Crystal  Case  Functional  Minimum Cl(molecule)–Ru(surface) distance [Å]  Minimum Hf(molecule)–Ru(surface) distance [Å]  z(Hf, precursor) − z(top heavy atom, undisturbed layer) [Å]  net Bader charge of the adsorbed molecule [e]
bare Ru(0001)  trichloro(cyclopentadienyl)hafnium adsorbed on a full inhibitor layer of aniline (bound by aniline → C6H6N* + ½ H2; 1.9 per nm²), less one molecule per cell,, 1.57 nm² cell  r2SCAN+rVV10  2.47  2.67  0.2  -0.35